PBEsol gives monoclinic Fe4B3 (C2/c) an average distance from the Fe site to the atoms in its nearest-neighbour shell of 2.094 angstrom.